Simulation summary

Crystal, Symmetry, System, Theory, Remark, Result
Pd3B, #62, -, r2SCAN meta-GGA, without LO-TO splitting, top zone-centre optical mode 542 cm⁻¹
CsPaOS2, #11, at a temperature of 300 K, r²SCAN+rVV10, -, phonon frequency below which 50% of the heat is carried 37 cm⁻¹; phonon frequency below which 90% of the heat is carried 202 cm⁻¹
SrLaMnTaO6, #7, at a temperature of 300 K, r²SCAN+U, -, lattice thermal conductivity along the a axis within a single 100 nm grain 2.2 W m⁻¹ K⁻¹; lattice thermal conductivity along the b axis within a single 100 nm grain 1.9 W m⁻¹ K⁻¹; grain-interior phonon thermal conductivity parallel to c at 100 nm grain size 2.2 W m⁻¹ K⁻¹
Y2CuB4O10, #14, at a temperature of 600 K, r2SCAN meta-GGA, -, phononic part of the thermal conductivity 4.6 W m⁻¹ K⁻¹; κ_lat without phonon-isotope scattering 4.6 W m⁻¹ K⁻¹; phonon thermal conductivity κph in grains of size 100 nm 3.8 W m⁻¹ K⁻¹; thermal diffusivity of the lattice 1.2 mm²/s; ρc_v 3.85 MJ/(m³ K); heat-capacity-weighted anharmonic linewidth-to-frequency ratio in percent 2.6
orthorhombic inverse perovskite Ca3SiO, #62, free holes, r²SCAN with spin–orbit coupling, "The undoped crystal's own electrons and holes change the coefficient by 10 μV/K or more up to 10¹⁸ per cm³ at 600 K and up to 10¹⁹ at 900 K, and the second set's often at heavier doping and lower temperature too. Those values hang on the gap, and on giving electrons and holes the same relaxation time. r2SCAN usually makes a gap too narrow. HSE06 gives these bands a gap of 0.62 eV", thermopower S with 1e+18 carriers/cm³ at 600 K 246 μV/K; thermopower S with 1e+19 carriers/cm³ at 600 K 298 μV/K; thermopower S with 1e+20 carriers/cm³ at 600 K 134 μV/K; thermopower S with 1e+21 carriers/cm³ at 600 K 47 μV/K
SrMg2CrN4, #31, at a temperature of 600 K, r2SCAN meta-GGA, -, phonon frequency below which 50% of the heat is carried 59 cm⁻¹; phonon frequency below which 90% of the heat is carried 241 cm⁻¹
Bi14Mo5O36, C2, -, r2SCAN meta-GGA, -, static dielectric constant 37
Cu2CdIn2Se5, Cm, -, r²SCAN+rVV10, "may be too low, without LO-TO splitting", maximum phonon wavenumber 231 cm⁻¹
CoIn2GeO6, #146, -, r²SCAN+U and HSE06, -, single-crystal elastic constant C11 319 GPa; single-crystal elastic constant C12 163 GPa; single-crystal elastic constant C13 101 GPa; single-crystal elastic constant C33 226 GPa; single-crystal elastic constant C44 63.9 GPa; single-crystal elastic constant C14 14.4 GPa
CaP, P-62m, electrons, r²SCAN with spin–orbit coupling, "The undoped crystal's own electrons and holes change the coefficient by 10 μV/K or more up to 10¹⁸ per cm³ at 600 K and up to 10¹⁹ at 900 K, and the second set's often at heavier doping and lower temperature too. Those values hang on the gap, and on giving electrons and holes the same relaxation time. r2SCAN usually makes a gap too narrow. HSE06 gives these bands a gap of 0.97 eV", peak thermoelectric power factor per relaxation time at 300 K for a thermopower magnitude of 100 μV/K or more 14 ×10¹⁰ W/(m K² s)
In2S3, I41md, electrons, HSE06 with spin–orbit coupling, -, thermopower S with 1e+18 carriers/cm³ at 300 K -340 μV/K; thermopower S with 1e+19 carriers/cm³ at 300 K -158 μV/K; thermopower S with 1e+20 carriers/cm³ at 300 K -44 μV/K
Lu(SeO3)F, #11, CB electrons, r²SCAN with spin–orbit coupling, -, thermopower S with 1e+18 carriers/cm³ at 600 K -663 μV/K; thermopower S with 1e+19 carriers/cm³ at 600 K -465 μV/K; thermopower S with 1e+20 carriers/cm³ at 600 K -270 μV/K; thermopower S with 1e+21 carriers/cm³ at 600 K -104 μV/K
Sr2(Se2O5)(SeO3), #2, -, r2SCAN meta-GGA, -, static dielectric constant 8
BiZn2SbO6, #146, at a temperature of 300 K, r2SCAN meta-GGA, -, phononic part of the thermal conductivity 1.8 W m⁻¹ K⁻¹; κ_lat without phonon-isotope scattering 1.8 W m⁻¹ K⁻¹; phonon thermal conductivity κph in grains of size 100 nm 1.4 W m⁻¹ K⁻¹; thermal diffusivity of the lattice 0.70 mm²/s; ρc_v 2.51 MJ/(m³ K); heat-capacity-weighted anharmonic linewidth-to-frequency ratio in percent 4.7
Ba2ZnHfS5, #36, -, r²SCAN and r²SCAN+rVV10, -, largest component of the Pockels tensor 1.63 pm/V; maximum n³r 22.8 pm/V; largest n³r divided by the dielectric constant along the field 1.38 pm/V
Sn2TeS6, #162, -, r²SCAN and r²SCAN+rVV10, -, ε∞ 9.01; ionic dielectric constant ε_ion 23.6; RI 3.00; refractive index anisotropy (Δn) 0.899; sub-gap reflectivity R 0.250; αe 37.2 Å³ per formula unit